Computed values

Crystal	Space group	Case	Theory	Shear elastic modulus [GPa]	Young's modulus E [GPa]
Zn<sub>2</sub>Y	P6/mmm	-	r2SCAN meta-GGA	48	118
β′-Mg<sub>7</sub>Y	-	treated as non-magnetic	r2SCAN meta-GGA	20.7	53.4
PbInPtPd	Cmcm	-	DFT (PBEsol)	33	90
Co<sub>2</sub>SrO<sub>4</sub>	Pnma	-	r2SCAN meta-GGA	113	284
Mg<sub>2</sub>Sr<sub>2</sub>As<sub>2</sub>S	R-3m	-	r²SCAN+rVV10	39	94
B2TeSe	R3m	-	r2SCAN meta-GGA	27	64
Ta<sub>2</sub>CrBa<sub>2</sub>KO<sub>9</sub>	P-3m1	-	r2SCAN meta-GGA	116	286
HfPb<sub>2</sub>O<sub>4</sub>	I4/mmm	-	r2SCAN meta-GGA	32	78
Sn<sub>2</sub>Sr<sub>3</sub>Se<sub>2</sub>S<sub>3</sub>	R-3m	-	r2SCAN meta-GGA	30	76
Pd5SmSi	#123	-	r2SCAN meta-GGA	56	150
Nb<sub>3</sub>BiNa<sub>11</sub>KO<sub>16</sub>	Cm	-	r2SCAN meta-GGA	38	95
FeDyO<sub>3</sub>	Pnma	-	r²SCAN+U	92	239
Au<sub>6</sub>Pt<sub>9</sub>B<sub>2</sub>	P31m	-	r2SCAN meta-GGA	39	111
TiHf<sub>2</sub>Si<sub>2</sub>	P4/mbm	-	r2SCAN meta-GGA	107	261
TiK2N2	#72	-	r2SCAN meta-GGA	20	53
SnSr<sub>4</sub>NaSe<sub>2</sub>S<sub>2</sub>	Pmmn	-	r2SCAN meta-GGA	23	58